Simulation summary

GGA-PBEsol gives rs-CaO (16-f.u. supercell, 1 Ca replaced with Zn) (stress-free, space group Im-3m, pseudocubic axes a ≤ b ≤ c) (remark: not checked against measurements; functionals give different space groups; includes local shifts around the defects) a P$_{ionic}$ from formal oxidation states of 0.0 μC/cm².